{"formula": "BaY3Al8", "sg": "P3m1", "xc": "rev-vdW-DF2", "density of states within about 0.4 eV of the Fermi level [states/eV per atom]": 0.541}
{"formula": "Pt3Ru6NbTa2", "sg": "C2/m", "xc": "WC", "density of states within about 0.4 eV of the Fermi level [states/eV per atom]": 0.744}
{"formula": "Pt4SnS3Se7", "sg": "P3m1", "xc": "vdW-DF-cx", "density of states within about 0.4 eV of the Fermi level [states/eV per atom]": 0.254}
{"formula": "Ni3Pb", "sg": "I4/mmm", "xc": "HISS+SOC", "density of states within about 0.4 eV of the Fermi level [states/eV per atom]": 0.381}